compound & symmetry & method & result \\
\hline
RbPt(SO4)2 & P-1 & DFT (r2SCAN) & entropy of lattice vibrations at 50 K 37 J/(mol K); entropy of lattice vibrations at 100 K 91 J/(mol K); entropy of lattice vibrations at 200 K 180 J/(mol K); entropy of lattice vibrations at 298 K 252 J/(mol K); entropy of lattice vibrations at 600 K 414 J/(mol K); entropy of lattice vibrations at 1000 K 553 J/(mol K) \\
triclinic SrRh$_{2}$P$_{4}$O$_{14}$ & P-1, no. 2 & DFT (r2SCAN) & entropy of lattice vibrations at 50 K 21 J/(mol K) \\
monoclinic vanadium fluorophosphate (V(PO$_{4}$)F) & C2/c, no. 15 & r2SCAN+U & entropy of lattice vibrations at 50 K 4.9 J/(mol K) \\
zeta-vanadium pentoxide (V2O5) & - & DFT (r2SCAN) & entropy of lattice vibrations at 50 K 7.0 J/(mol K) \\
CaCuO2 & Cmcm & DFT (r2SCAN) & entropy of lattice vibrations at 50 K 4.0 J/(mol K) \\
orthorhombic VCrY$_{2}$O$_{8}$ & F222, no. 22 & r2SCAN+U & entropy of lattice vibrations at 50 K 11 J/(mol K) \\
PtSe2F & P-1 & r2SCAN+rVV10 & entropy of lattice vibrations at 50 K 14.8 J/(mol K) \\
orthorhombic SnMnO$_{4}$ & Cmmm, no. 65 & r2SCAN+U & entropy of lattice vibrations at 50 K 3.0 J/(mol K) \\